First-principles data

Formula, Symmetry, System, Method, Remark, Result
LiScIrP, F-43m, -, PBEsol on HSE06 bands + SOC, -, mean mobility of electrons over crystal directions at 300 K 449.2 cm²/(V s); directionally averaged hole mobility at 300 K 112.6 cm²/(V s)
Al5Sb3Se3, Pmm2, on the lattice of Al5As3Se3, HSE06 hybrid DFT, -, theoretical band gap 0.87 eV
Ag2InGaO4, P-3m1, -, mTASK, -, average electron effective mass 0.32 m_0
Ba2InSiZn2, "P-6m2, no. 187", -, mBEEF, -, atomic volume 30.3 Å³/atom
AlCuHg2S4, "I-4, no. 82", -, HSE06 hybrid DFT, -, lowest ω_opt(Γ) (< 0 if imaginary) 39.96 cm⁻¹
W7Ge, Pm-3, -, rVV10, -, enthalpy of formation 0.19 eV/atom
HfN3NbTi, "P312, no. 149", -, PET-OMat-S (machine-learned potential), -, lowest ω_opt(Γ) (< 0 if imaginary) 119.8 cm⁻¹
O12Sc6W, "R-3, no. 148", -, HSE06+BSE, -, binding energy Eb of the lowest-energy direct exciton 1.079 eV; spectral position of the lowest-energy bright exciton 4.301 eV; refractive index n at 589 nm with electron-hole interaction 2.305
F3RbTa, "Pm-3m, no. 221", (001)-plane biaxial strain: -2.25%, r2SCAN meta-GGA, without LO-TO splitting, highest phonon wavenumber at q = 0 (without LO–TO splitting) 508 cm⁻¹
Ga2In3N6Sc, "P3m1, no. 156", -, HSE06 hybrid DFT, -, theoretical lowest direct band-gap energy E_dir 1.776 eV
Li5Se, "P-62m, no. 189", -, DFT (PBEsol), without LO-TO splitting, highest phonon wavenumber at q = 0 (without LO–TO splitting) 420 cm⁻¹
AlPd2, "C2/m, no. 12", -, r2SCAN meta-GGA, without LO-TO splitting, highest phonon wavenumber at q = 0 (without LO–TO splitting) 390 cm⁻¹